DFT results

- near-interface V_Ga-H defect in an Al2SiO5/GaN(0001) stack, 3.5 Å from the Al2SiO5/Ga-face GaN(0001) interface (interface 1), on the GaN side: TASK (remark: one site in one model; a metastable level in HSE06; a broken-symmetry spin state; the same calculation in HSE06 missed its lab check) (+1/0) charge transition level above the VBM of GaN 0.08 eV